TiTaNbN3 (C2/c) | rSCAN (remark: doubtful: it includes the strain energy of another functional's geometry) | total energy with respect to the Imm2-ordered phase -14.30 meV atom⁻¹
ordered In0.5Ga0.5P (P3m1) | PBEsol | bulk modulus K 73 GPa